Calculated properties

Crystal  Symmetry  Functional  Average volume per atom [Å³ per atom]
ScAlCl6  R3  PET-OMat-S+D3(BJ) (machine-learned potential)  24.0
Zr2Ni3CuGa2  P3m1  DFT (PBEsol)  14.3
Y6Ni6Al2Ga  Immm  DFT (r2SCAN)  18.6
Sc2Hf3Co2  P-1  DFT (r2SCAN)  19.1
SrCaAg  C2/m  r²SCAN+SOC  35.5
NaLiMgCoF6  R3  MACE-MPA-0 (machine-learned potential)  11.7
Sr3Bi2  P-3m1  hybrid DFT (HSE06)  40.8
ordered Ga0.4Al0.6Sb  I-4m2  PET-MAD-S 1.6 (machine-learned potential)  29.3
K3RbNa2Ir2Br12  Cm  DFT (PBEsol)  32.2
Pd3Se4  C2/m  HISS  19.5
W2MoS4Te2  Cm  PET-OMat-S+D3(BJ) (machine-learned potential)  19.8
Rb2SrSnTe4  I-42m  SevenNet-0 (machine-learned potential)  40.3